Calculations on H3PO4-assisted hydrolysis of the Si–N bond in the silicon nitride cluster model Si(NH2)2(OH)-N(SiH3)2 in aqueous solution (associative attack at 1 molar etchant, with 3 more water molecules included explicitly) with ωB97M-V/SMD//B3LYP-D4 (remark: this method missed its lab check) yield an electronic energy of the sixth intermediate relative to the separated reactants (adduct) of -118.7 kJ/mol, an electronic energy of the seventh transition state relative to the separated reactants (H transfer) of -86.7 kJ/mol, an electronic energy of the seventh intermediate relative to the separated reactants (adduct) of -89.2 kJ/mol, an electronic energy of the eighth transition state relative to the separated reactants (H transfer) of -83.2 kJ/mol, an electronic energy of the eighth intermediate relative to the separated reactants (adduct) of -131.5 kJ/mol and an electronic energy of the ninth transition state relative to the separated reactants (Si-N breaks) of -113.4 kJ/mol. With ωB97M-V/SMD//B3LYP-D4, we obtain for the aqueous cleavage of the Si-N bond of Si(NH2)3-N(SiH3)2 (a cluster model of silicon nitride) by water (helped by NH4⁺) (associative attack at 1 molar etchant, with 3 more water molecules included explicitly) (remark: this method missed its lab check) an electronic energy of the sixth intermediate relative to the separated reactants (adduct) of -69.8 kJ/mol, an electronic energy of the seventh transition state relative to the separated reactants (Si-N breaks) of -61.0 kJ/mol and an electronic energy of the post-reaction complex with respect to the separated reactants of -133.0 kJ/mol.